Calculated properties

Task: estimate the LDA result for Ta2NiPtSi2 (P-4m2) (remark: doubtful: it includes the strain energy of another functional's geometry).
Answer: excess enthalpy over a mechanical mixture of F-43m TaPtSi and F-43m TaNiSi -7.499 meV per atom